Calculated properties

the reaction CHCHO* → HCO* + CH* on Ru(0001)
functional: rev-vdW-DF2
d_TS(C–C) of the breaking bond: 1.79 Å
magnitude of the imaginary vibrational wavenumber at the saddle point, slab kept rigid: 448 cm-1
q_ads(TS), net Bader charge: -0.81 e
E_ZPE(TS) − E_ZPE(IS): -0.08 eV

the reaction CHCCHCHC* → CCHCHC* + CH* on Rh(111)
functional: rev-vdW-DF2
d_TS(C–C) of the breaking bond: 2.35 Å
magnitude of the imaginary vibrational wavenumber at the saddle point, slab kept rigid: 126 cm-1
q_ads(TS), net Bader charge: -0.71 e
E_ZPE(TS) − E_ZPE(IS): -0.06 eV